First-principles data

r2SCAN run on orthorhombic CaSrTi₂O₆ (space group No. 38), -3% biaxial strain in the (001) plane finished: avg. in-plane stress (+ = tension) = -12.37 GPa
PBE run on rhombohedral InGaAl₂O₆ (space group No. 146), +1.6% biaxial strain in the (0001) plane, other dimensions held finished: avg. in-plane stress (+ = tension) = 7.628 GPa
PBE run on orthorhombic AuCuSn₈ (space group No. 21), +1% biaxial strain in the (001) plane, other dimensions held (remark: doubtful) finished: avg. in-plane stress (+ = tension) = 1.149 GPa
PBE run on rhombohedral Zn₅Ge (space group No. 155), +0.75% biaxial strain in the (0001) plane finished: avg. in-plane stress (+ = tension) = 0.973 GPa
MACE-MPA-0 (machine-learned potential) run on orthorhombic Ba₂SmCu₃O₇ (space group No. 47), -1.2% biaxial strain in the (001) plane finished: avg. in-plane stress (+ = tension) = -3.289 GPa
PBE run on monoclinic Hg₂ZnTe₃ (space group No. 5), +2% biaxial strain in the (100) plane finished: avg. in-plane stress (+ = tension) = 0.270 GPa
revPBE run on wurtzite ZnS (space group P63mc), -3.6% biaxial strain in the (11-20) plane (remark: doubtful) finished: avg. in-plane stress (+ = tension) = -4.317 GPa
PBEsol run on trigonal SiGe₁₅ (space group No. 156), +2% biaxial strain in the (0001) plane, other dimensions held finished: avg. in-plane stress (+ = tension) = 3.100 GPa
PBEsol run on tetragonal TaTe₄ (space group No. 124), -3.6% biaxial strain in the (001) plane finished: avg. in-plane stress (+ = tension) = -4.710 GPa
PBE run on tetragonal rutile SnO₂, +2.4% biaxial strain in the (110) plane, other dimensions held finished: avg. in-plane stress (+ = tension) = 9.203 GPa
PBEsol run on monoclinic GeSi₂N₄ (space group No. 9), -2% biaxial strain in the (001) plane finished: avg. in-plane stress (+ = tension) = -10.65 GPa
PBEsol run on Ge2Sb2SeTe4 (space group Cm), -3% biaxial strain in the (010) plane finished: avg. in-plane stress (+ = tension) = -3.348 GPa
PBE run on trigonal HfSiC₂ (space group No. 156), -3% biaxial strain in the (0001) plane finished: avg. in-plane stress (+ = tension) = -11.49 GPa
PBE run on rhombohedral LiInTe₂ (space group No. 160), +1% biaxial strain in the (0001) plane finished: avg. in-plane stress (+ = tension) = 0.539 GPa
PBE run on orthorhombic BaSrZr₂O₆ (space group No. 38), +3% biaxial strain in the (010) plane, other dimensions held finished: avg. in-plane stress (+ = tension) = 8.264 GPa
PBEsol run on HfO2 (space group P42/nmc), +2% biaxial strain in the (110) plane finished: avg. in-plane stress (+ = tension) = 7.986 GPa
rSCAN run on tetragonal Sn₂Si₃Ge₅ (space group No. 119), +2.4% biaxial strain in the (001) plane, other dimensions held finished: avg. in-plane stress (+ = tension) = 3.545 GPa
PBEsol run on CdZn9 (space group Amm2), -0.75% biaxial strain in the (001) plane finished: avg. in-plane stress (+ = tension) = -0.687 GPa
PBEsol run on trigonal Sn₂GeTe₃ (space group No. 164), -2% biaxial strain in the (0001) plane finished: avg. in-plane stress (+ = tension) = -1.496 GPa
PBE+D3(BJ) run on hcp Cu, +0.8% biaxial strain in the (0001) plane (remark: doubtful) finished: avg. in-plane stress (+ = tension) = 3.000 GPa
LAK run on cubic SrPb₃ (space group No. 221), -3% biaxial strain in the (001) plane finished: avg. in-plane stress (+ = tension) = -1.525 GPa
PBEsol run on orthorhombic ZrSnO₄ (space group No. 65), -3% biaxial strain in the (010) plane (remark: doubtful) finished: avg. in-plane stress (+ = tension) = -19.36 GPa
PBEsol run on tetragonal K₂Zn₆O₇ (space group No. 136), -0.75% biaxial strain in the (100) plane finished: avg. in-plane stress (+ = tension) = -1.134 GPa
PBEsol run on SnGe7 (space group P3m1), +1.5% biaxial strain in the (0001) plane finished: avg. in-plane stress (+ = tension) = 2.045 GPa